Task: estimate the r2SCAN meta-GGA result for a F interstitial defect neighboring a substitutional F impurity at the O site in ZnGaInO4 (No. 10) (Ga and Zn ordered in rows, charge 0, on the O site with 2 Ga at 1.89 to 1.90 Å and 2 Zn at 1.99 to 2.34 Å, atom: F with 2 Ga at 1.83 to 1.98 Å and 1 F at 2.24 Å, part of the defect).
Answer: ground-state Bader charge of F -0.79 e

Q: What does HSE06 ΔSCF on r2SCAN+rVV10 geometries give for a surface Hf atom (bonded to 6 O, and to N of the adsorbate; 3.2 Å below the adsorbate-free surface's top heavy atom) beside intact adsorbed pyridine on amorphous HfO2 with 6.7 OH groups/nm² (surface concentration Γ = 0.84 nm⁻²) (remark: its lab check passed, but had no case like this; one small patch, and a learned potential made the glass; less sure for a transition metal in a compound)?
A: The XPS chemical shift of Hf 4f7/2 from the substrate component is 0.28 eV.

Task: estimate the DLPNO-CCSD(T)/CBS//B3LYP-D4 plus ωB97M-V/SMD solvation result for the aqueous reaction CH3C(O)OOH + H16Si10 (SMILES [SiH2]1[SiH]2[SiH2][SiH]3[SiH2][SiH]1[SiH2][SiH]([SiH2]2)[SiH2]3) → CH3COOH + H16OSi10 (SMILES O[SiH]1[SiH]2[SiH2][SiH]3[SiH2][SiH]([SiH2]2)[SiH2][SiH]1[SiH2]3) (undissociated molecules at 1 mol/L in pure water, no explicit solvent) (remark: checked against only a few measurements).
Answer: Gibbs free energy change for the reaction at 25 °C -412.1 kJ/mol

Q: What does ωB97M-V//r2SCAN+rVV10 with a CCSD(T) cluster correction give for the reaction O-H* + SiHCl3 → O-SiHCl2* + HCl on amorphous SiO2 with 4.1 OH/nm² (cell footprint 1.45 nm²) (remark: not checked against measurements; one patch of a glass that a learned potential made; the reference surface relaxed to a lower form; the slab has a lower form)?
A: The adsorbed-product state energy with respect to the isolated reactants is -0.74 eV, the ΔE_rxn (separated reactants → separated products) is -0.39 eV and the desorption energy of the gaseous by-product is 0.35 eV.

Task: estimate the HSE06 hybrid DFT result for H interstitial in amorphous In-Ga-Zn-O (In:Ga:Zn = 2:1:3) (162-atom supercell, sample 3, EF at the CBM, referenced to ½H2) (remark: a learned potential made the glass; the activation energy is too high, to judge by measurements).
Answer: ΔEf(min) + ΔEm(long-range) for charge state +1 0.23 eV

Task: estimate the r2SCAN meta-GGA result for a freestanding (100) thin film (t = 0.5 nm) of Ta (No. 229) (thickness of 3 atomic planes) (remark: not checked against measurements).
Answer: excess energy with respect to bulk at 0 K 1.207 eV per atom and excess energy per unit nominal surface area at 0 K 2.65 J/m²

Q: What does GGA-PBEsol give for wurtzite GaN with La on 8.33% of the cation sites (stress-free, one quasi-random Ga44La4N48 cell, single domain) (remark: not checked against measurements)?
A: The elastic constant C11 is 288 GPa, the elastic constant C12 is 124 GPa, the elastic constant C13 is 100 GPa, the elastic constant C33 is 316 GPa and the elastic constant C44 is 75 GPa.

Task: estimate the ωB97M-V/C-PCM//B3LYP-D4 result for aqueous Si-Sn scission with OH⁻ as the etching species (SiH2(OH)-SnH3 cluster for SiGeSn) (3 additional explicit water molecules, 1 M etchant, associative mechanism) (remark: this method missed its lab check).
Answer: product-complex free energy at 25 °C, referenced to the free reactants -84.3 kJ/mol

Task: estimate the RPBE on rescaled r2SCAN geometries result for an isolated [110] wire in vacuum, 1.69 nm in diameter, of Ir (No. 225) (43 atoms in one repeat length) (remark: not checked against measurements).
Answer: excess energy with respect to bulk at 0 K 0.522 eV per atom and excess energy per unit nominal surface area at 0 K 2.43 J/m²

Task: estimate the GGA-PBEsol result for rock-salt-structured MgO with Mg-site Be substitution (1 in 16 f.u.) (film of Cm symmetry, (001) orientation, epitaxially clamped to VN) (remark: not checked against measurements).
Answer: lowest Γ-point optical phonon frequency (32-atom cell, no LO-TO splitting) 150 1/cm and maximum zone-center optical frequency ω_max for the 32-atom cell excluding LO-TO splitting 670 1/cm

Q: What does RPBE//r2SCAN+rVV10 give for the reaction Ge (adatom) + Si (top layer) → Ge (top layer) + Si (adatom) (an adatom's exchange into the top layer) on clean Si0.75Ge0.25(001)-2×1, strained to the lattice of Si (−1.0%) (2.36 nm² cell) (remark: not checked against measurements; one random arrangement of the alloy)?
A: The reaction energy (ΔE_rxn) is 0.32 eV.

Task: estimate the DFT-LDA result for antipolar ZrO2 (orthorhombic, Pbca, No. 61) with cation-site occupancies of 3.12% Ga and 3.12% Sc and a compensating O-site vacancy fraction of 1.56% (no applied stress, one SQS realization with cell contents Zr30GaScO63) (remark: not checked against measurements).
Answer: energy difference from the polar Pca2_1 phase, E − E(Pca2_1) -6.8 meV per formula unit

Q: What does PBEsol on rescaled r2SCAN geometries give for the Ti-S pair (Ti on Al's site and S off-centre on a vacant Al site) in Al (Fm-3m) (108-site supercell, 2.42 Å apart, on lattice sites 2.82 Å apart, sharing 4 host neighbours, S beside 5 Al) (remark: the same calculation in r2SCAN missed its lab check on indium's pairs in Cu and Ag; takes r2SCAN's k-mesh correction, which is too large for this functional; may include binding to the vacancy beside S; the interaction reaches far, so further shells and periodic images may matter)?
A: The pair binding energy (positive when binding is favorable) is 0.214 eV.

Task: estimate the DFT-LDA result for Gd-substituted polar orthorhombic ZrO2 with Gd on 6.25% of cation sites and 1.56% of the O sites vacant to compensate it (no applied stress, one SQS realization with cell contents Zr30Gd2O63) (remark: not checked against measurements).
Answer: bulk modulus (Voigt–Reuss–Hill average) 224 GPa and VRH shear modulus 96 GPa

Q: What does r2SCAN on HSE06 geometries give for a H interstitial defect neighboring a vacancy on the Al sublattice in wurtzite AlN (+1 charge state, S = 3/2, symmetry close to Cs) (remark: a state with opposed spins is lower; the ground state is unsure)?
A: The total net spin on aluminum atoms is 0.01 electrons, the total net spin on hydrogen atoms is 0.04 electrons and the total net spin on nitrogen atoms is 2.94 electrons.

Task: estimate the ωB97X-D3(BJ) result for gaseous Ni(CO)2(OH2)⁻ (doublet, in loosely held pieces, anion of: aquadicarbonylnickel).
Answer: shortest d(Ni–C) 1.759 Å

Q: What does r2SCAN+rVV10 on rescaled rev-vdW-DF2 geometries give for B in place of one Ni atom in the top plane of the Ni-terminated δ-Ni2Si(100) surface (axes b < a < c) (remark: the same calculation in rev-vdW-DF2 missed its lab check on pure metals; the clean slab may be magnetic)?
A: The energy to replace one nickel atom with boron, referred to gaseous BH3 less 3/2 H2 and to ferromagnetic solid nickel is -0.34 eV.

Q: What does scalar-relativistic LDA give for the Na–Os pair (neutral atoms, isolated) (lowest electronic state found, relative to the separated-atom limit) (remark: not checked against measurements)?
A: The E_int at R = 0.25 Å is 7952.6 eV, the E_int at R = 0.3 Å is 5064.6 eV, the E_int at R = 0.35 Å is 3378.9 eV, the E_int at R = 0.4 Å is 2348.3 eV, the E_int at R = 0.45 Å is 1678.6 eV and the E_int at R = 0.5 Å is 1218.1 eV.

Task: estimate the scalar-relativistic Hartree-Fock result for the B–Cd pair (neutral atoms, isolated) (lowest electronic state found, relative to the separated-atom limit) (remark: not checked against measurements).
Answer: E_int at R = 0.125 Å 10929.1 eV, E_int at R = 0.15 Å 7950.2 eV, E_int at R = 0.2 Å 4711.1 eV, E_int at R = 0.25 Å 2981.2 eV, E_int at R = 0.3 Å 1959.2 eV and E_int at R = 0.35 Å 1338.2 eV

Q: What does ωB97M-V/SMD//B3LYP-D4 give for the aqueous cleavage of the Si-O bond of Si(OH)3-OTi(OH)3 (a cluster model of a silicate of Ti) by water (helped by H3PO4) (3 further explicit waters, etchant at 1 mol/L, associative path) (remark: this method missed its lab check; in ωB97M-V/SMD it lies below a neighboring minimum, so is no barrier from that side; includes the metal's uptake of water; the metal may hold too few waters; forms with a further bridge, which can be much lower, were left out)?
A: The free energy of the Si–O bond-forming transition state TS1 relative to the isolated reactants at 25 °C is 55.4 kJ/mol.

Task: estimate the r2SCAN+rVV10 result for the reaction O-H* + (O)2AlCl* → (O)3Al* + HCl (later ligand exchange; following O-H* + AlCl3 → O-AlCl2* + HCl and then O-H* + O-AlCl2* → (O)2AlCl* + HCl; the grafted Al is bonded to two O and one OH of the surface) on hydroxylated α-Al2O3(0001), with 15.3 bridging OH per nm² (1.37 nm² cell) (remark: the saddle covers only part of the step).
Answer: R(H-Cl) in the transition-state geometry, new bond 1.73 Å, transition-state interatomic distance of the O–H bond broken in the reaction 1.07 Å, transition-state interatomic distance of the Al–Cl bond broken in the reaction 3.19 Å and lower bound on the TS imaginary frequency 164 1/cm

Q: What does r2SCAN+rVV10 give for an inhibitor layer of pinacolborane (bound by HBpin → BC6H12O2* + ½ H2) on bare Mo(110) (1.54 nm² cell, 0.7 molecules per nm²) (remark: this form may be reached only by further steps)?
A: The vdW surface coverage fraction is 0.25, the maximum opening diameter is 8.4 Å and the average adsorbate height above the surface (to the top atom of each molecule) is 5.5 Å.

Task: estimate the harmonic transition-state theory on optB88-vdW//rev-vdW-DF2 result for the elementary step SiF2CH3* + * → CH3* + SiF2* on Si-terminated NiSi2(111) (remark: the same calculation in rev-vdW-DF2 missed its lab check on barriers).
Answer: log10(kf/s⁻¹) at 200 °C -5.2, log10(kf/s⁻¹) at 300 °C -2.2, log10(kf/s⁻¹) at 400 °C -0.1 and log10(k_rev/s⁻¹) at 300 °C, per site at unit coverages 0.4

Task: estimate the optB86b-vdW on r2SCAN geometries result for Mo migration by the vacancy mechanism in Ta2C (P-3m1) (on Ta's site, paired with a vacancy of Ta) (remark: the same calculation in r2SCAN missed its lab check).
Answer: activation energy of diffusion at a fixed vacancy concentration 3.04 eV